compound, symmetry, method, remark, result
Ba3MnU2S9, P-3m1, r2SCAN+rVV10, -, avg. Bader charge (Ba) 1.58 e; avg. Bader charge (Mn) 1.32 e; avg. Bader charge (U) 2.11 e; avg. Bader charge (S) -1.14 e
orthorhombic AlLiB₁₄, Imma, DFT-r2SCAN, -, avg. Bader charge (Li) 0.91 e; avg. Bader charge (Al) 2.45 e; avg. Bader charge (B) -0.24 e
tetragonal Pt₂ScSr, P4/mmm, DFT-r2SCAN, -, spectral width of the hyperbolic regime 0.00 eV; mean imaginary dielectric constant ε₂ due to interband transitions at wavelengths of 800 to 2500 nm 21
monoclinic CuBaAs₂O₇, P2₁/c, r2SCAN+U, -, avg. Bader charge (Ba) 1.70 e; avg. Bader charge (Cu) 1.28 e; avg. Bader charge (As) 2.82 e; avg. Bader charge (O) -1.23 e
orthorhombic TaMg₂AcN₄, Pmn2₁, DFT-r2SCAN, -, "N 2p electron count per atom (filled states) 4.4; nitrogen 2p band centre (filled states only, valence band top at zero) -1.85 eV"
tetragonal In₈CoSc₂, P4/mmm, DFT-r2SCAN, -, CIELAB lightness 84; a* value -2; b* 4; chroma in the CIE L*a*b* colour space 4
Sc3MgS, Pm-3m, DFT-r2SCAN, -, plasma energy 2.57 eV; RMS Fermi velocity 3.17 ×10⁵ m/s; figure of merit ρ0λ 23.8 ×10⁻¹⁶ Ω m²
tetragonal ordered GaSb₀.₅P₀.₅, I4̄2d, DFT-r2SCAN, -, mh* (ab plane) 0.40 m₀; effective mass of holes in the c direction 0.30 m₀
monoclinic Ga₄Cu₂Sr₃, C2/m, DFT-r2SCAN, "metallic, and in good metals electrons carry most of the heat", Pugh's ratio B/G 2.19; longitudinal speed of sound 3.83 km/s; transverse acoustic velocity 2.04 km/s; Debye-averaged speed of sound 2.28 km/s; θ_Debye 236 K; amorphous limit of the lattice thermal conductivity 0.53 W/(m·K)
orthorhombic platinum hexafluoride, Pnma, r2SCAN+rVV10, -, absolute local spin moment on Pt including SOC 0.51 μ_B; absolute local spin moment on F including SOC 0.14 μ_B; net spin moment with SOC 1.55 μB per formula unit
YIr3Si2, Imma, DFT-r2SCAN, -, wavelength of the dip in R(λ) 670 nm; reflectivity at the bottom of the spectral dip 44 %
cubic AgEuFr₂Br₆, Fm3̄m, r2SCAN+rVV10, -, "bromine 4p band centre (filled states only, Fermi level at zero) -1.86 eV"